compound; case; method; remark; Ga 2p XPS binding energy shift vs. the mean over Ga atoms in the defect-free film [eV]
amorphous InGaZnO4 with a low mass density of 4.75 g cm⁻³; "Ga atom (with a share of the trapped electrons; neighbours O at 1.88, 1.89 and 2.04 Å; nearest metal Zn at 2.87 Å; 1.6 Å from the defect) at an O vacancy (charge 0; the missing O was bonded to 1 In, 2 Ga and 1 Zn; nearest metals Ga at 1.6 Å, In at 2.1 Å, Ga at 2.2 Å, Zn at 2.5 Å and Ga at 2.9 Å)"; r²SCAN ΔSCF; "not checked against measurements; a learned potential made the glass"; -0.88